Computed values

[DFT (PBEsol)] BaAgSn (P-6m2, hexagonal): Debye temperature (elastic) = 181.9 K
[LAK] HfTi2AlC4 (Pmmm): density of states within about 0.2 eV of the Fermi energy = 0.351 states/eV per atom
[hybrid DFT (HSE06)] Zr2Ni2AlSb (I-42d, tetragonal): calculated band gap Eg = 0.71 eV
[DFT (r2SCAN)] ordered Sn0.6Ge0.4 (Imm2, orthorhombic), at 0.5 GPa (remark: without LO-TO splitting): highest optical phonon frequency at Γ = 236 cm⁻¹
[r²SCAN+SOC] TaV3 (Fm-3m): formation enthalpy = 0.04 eV/atom
[DFT (r2SCAN)] ordered MgZr0.5Ti0.5O3 (C2/m, monoclinic): mh* (harmonic average over directions) = 1.123 m_e
[r²SCAN-L] MgY3C (Pm-3m, cubic): density of states within about 0.2 eV of the Fermi energy = 1.286 states/eV per atom
[PET-MAD-S 1.6 (machine-learned potential)] HfSiGe2O8 (Pmmm): lowest optical-branch frequency at the BZ center (negative for an imaginary mode) = 96.00 cm⁻¹
[hybrid DFT (HSE06)] Ti2IrB2 (P4/mbm, tetragonal): calculated band gap Eg = 0.00 eV
[HSE06+D3(BJ)] HgNO2 (P21/c, monoclinic), at 1.5 GPa (remark: doubtful: it relaxed to a cell whose proportions differ from the given one's by over 8%): calculated band gap Eg = 3.30 eV
[DFT (r2SCAN)] Ga7As6N (I-4m2): atomic volume = 20.8 A^3/atom
[DFT (r2SCAN)] ordered ZnGe0.5Si0.5N2 (I-42m, tetragonal), -2% uniaxial strain along [001]: E_strain = 2.805 meV per atom, axial stress under uniaxial loading (tensile positive) = -4.045 GPa
[DFT (r2SCAN)] HfRuIrAl (F-43m), +1% uniaxial strain along [111] (remark: without LO-TO splitting): highest optical phonon frequency at Γ = 287 cm⁻¹
[DFT (r2SCAN)] Cu3Sc2InO6 (C2/m, monoclinic): formation enthalpy = -2.18 eV/atom
[DFT-LDA] Sc6InGa2S3 (C2/m) (remark: doubtful: it includes the strain energy of another functional's geometry): ΔH_mix relative to Sc2InS (R-3m) and Sc2GaS (R-3m) = 19.88 meV per atom
[DFT-LDA] CaMg2Sb2 (P-3m1), +2% biaxial strain in the (0001) plane: calculated band gap Eg = 0.48 eV
[PBEsol+DMFT] ScCu2O4 (I41/a): largest persistent d-electron local moment in the paramagnet = 0.331 μB, instantaneous d-shell moment (maximum over sites) = 0.861 μB, quasiparticle mass enhancement 1/Z = 2.020
[GW (G0W0 from HSE06)] ordered Mg0.25Cd0.5Zn0.25O (Imma, orthorhombic): calculated lowest direct band-gap energy E_dir = 2.187 eV
[hybrid DFT (HSE06)] BaP3 (P21/c, monoclinic): calculated band gap Eg = 2.12 eV
[vdW-DF-cx] MgPdZn2 (P4/mmm, tetragonal): density of states within about 0.2 eV of the Fermi energy = 0.283 states/eV per atom, mean magnitude of the group velocity on the Fermi surface = 11.21 10⁵ m/s
[r²SCAN+D3(BJ)] AgCuAl4 (P3m1) (remark: doubtful): density of states within about 0.2 eV of the Fermi energy = 0.331 states/eV per atom
[MACE-MPA-0 (machine-learned potential)] SnSi4O9 (C2): formation enthalpy = -2.63 eV/atom
[hybrid DFT (HSE06)] 3R-WS2 (R3m): calculated band gap Eg = 1.60 eV; vs lab value: optical gap 2.07 eV (3R)
[SCAN] Heusler TiFe2Sn (Fm-3m, cubic): calculated band gap Eg = 0.52 eV
[DFT-LDA] Au4AgIn (C2/m, monoclinic), +0.8% uniaxial strain along [001]: density of states within about 0.2 eV of the Fermi energy = 0.305 states/eV per atom, E_strain = 0.299 meV per atom, axial stress under uniaxial loading (tensile positive) = 0.096 GPa
[DFT (r2SCAN)] Ba3PtO4 (I4/mmm, tetragonal), -0.5% biaxial strain in the (001) plane (remark: without LO-TO splitting): highest optical phonon frequency at Γ = 638 cm⁻¹
[PET-OMAD-S+D3(BJ) (machine-learned potential)] CaMgAsCl (R-3m, rhombohedral): bulk elastic modulus = 43 GPa
[DFT (r2SCAN)] ordered Mg0.4Zn0.6Se (I4/mmm, tetragonal): theoretical density = 5.450 g/cc, mean nearest-neighbor separation = 2.659 Å, cell parameter a = 3.805 Å, lattice parameter c = 26.92 Å, mean bond length between the Se site and its 6 nearest neighbours = 2.691 Å
[MS1] ordered Sr0.5Ca0.5Al2O4 (Pm, monoclinic) (remark: doubtful): electron effective mass m* = 0.47 m_e
[SevenNet-0 (machine-learned potential)] CrMo2Ru6Si3 (Immm, orthorhombic) (remark: without LO-TO splitting): highest optical phonon frequency at Γ = 241 cm⁻¹
[HSE06+D3(BJ)] alpha-TiBr3: formation enthalpy = -1.66 eV/atom; vs lab value: formation enthalpy -131.5 kcal/mol (BiI3 type, 298 K)
[MS-PBEl] Rh2Ni3 (Immm, orthorhombic): calculated band gap Eg = 0.00 eV